Calculated properties

formula	symmetry	case	functional	result
RhCo	-	film, in (001) orientation,, thickness ≈ 8 Å, indexed as {10-11} in the underlying hexagonal cell, Pt substituted for the outermost Co	LDA	density of states N(E) averaged over approximately EF ± 0.2 eV 1.438 states/eV per atom; DOS spin polarization near EF 0.07 %; largest single-site spin moment (m_max) 1.709 Bohr magnetons
Hf3S4Se2	Cm	sheet, 1 layer	vdW-DF-cx	direction-averaged hole mass mh (harmonic mean) 0.211 m_0